Simulation summary

1. monoclinic lithium magnesium ruthenium oxide (Li2MgRuO4) (P2/m, No. 10): r2SCAN occupation n_4d per Ru atom 5.9, occupied Ru 4d band center relative to the valence band maximum -3.80 eV, occupation n_2p per O atom 5.2, occupied O 2p band center relative to the valence band maximum -4.15 eV
2. tetragonal CaYON (P4/mmm, No. 123): r2SCAN electron eff. mass (ab plane) 0.21 m0, electron mass parallel to the c-axis 1.7 m0
3. tetragonal Co5ZnGa4 intermetallic (P4/mmm, No. 123): r2SCAN normalized volume derivative of the magnetic moment, (V/M)(dM/dV) 4.07, bulk modulus −V(∂P/∂V) 158 GPa
4. Fe7Ge (I4/mmm): r2SCAN ħω_p (intraband, unscreened) 4.98 eV, smallest principal Drude plasma energy ħω_p 4.68 eV, energy of the lowest-lying plasmon 18.47 eV, plasmonic FOM (−Re ε/Im ε) at 633 nm 0.29, solar-weighted absorptance of an optically thick sample 36 %, light transmittance τ_v of a 10 nm layer 23 %